Calculated properties

We ran DLPNO-CCSD(T)/CBS//B3LYP-D4 plus ωB97M-V/SMD solvation on the splitting in aqueous solution, by the F⁻ anion with the NH$_{4}$⁺ cation, of the Si–N bond in the Si(NH$_{2}$)(OH)$_{2}$-NH$_{2}$ cluster used to model silicon nitride (3 extra explicit H2O, [preassociated etchant] = 1 M, associative mechanism) (remark: this method missed its lab check; in ωB97M-V/SMD it lies below a neighboring minimum, so is no barrier from that side) and found that its ΔG of TS2 vs. separated reactants (H transfer, 25 °C) is 29.1 kJ mol⁻¹.